Computed values

compound, symmetry, case, method, result
CsSbSe2, P2/c, -, PET-MAD-S 1.6 (machine-learned potential), bulk modulus 12 GPa
lithium carbide (LiC), Immm, under biaxial strain of -2.4% in the (001) plane, HSE06@PBE, computed bandgap energy 4.33 eV